First-principles data

Within r2SCAN+rVV10//rev-vdW-DF2, the bond-breaking step that turns adsorbed CH3C(O)CHC(CH2)O into adsorbed CH3CCHC(CH2)O plus oxygen adatom on Al/Co-terminated CoAl(110) (remark: the same calculation in rev-vdW-DF2 missed its lab check; the program warned about an electronic state; the slab's lower magnetic state isn't used) is found to have an activation barrier from the adsorbed reactant of 0.78 eV.
Within rev-vdW-DF2, Ru(PF3)3* dissociation into Ru(PF3)2* and PF3* on Ru(0001) (remark: this method missed its lab check; an earlier saddle may be higher) is found to have an activation barrier from the adsorbed reactant of 0.42 eV.
Within optB88-vdW//rev-vdW-DF2, the reaction BH2OC(CH3)(CHC(CH3)(O))* → BHOC(CH3)(CHC(CH3)(O))* + H* on Mo(321) (remark: the same calculation in rev-vdW-DF2 missed its lab check) is found to have an activation barrier from the adsorbed reactant of 0.20 eV and an energy of the transition state relative to the gas-phase reactant of -3.15 eV.
the decomposition of surface-bound CH3CHCH2 to surface-bound CH2CHCH2 and hydrogen adatom on Ir(211) was studied in RPBE//rev-vdW-DF2, where its activation barrier from the adsorbed reactant equals 0.24 eV and its energy of the transition state relative to the gas-phase reactant equals -0.85 eV.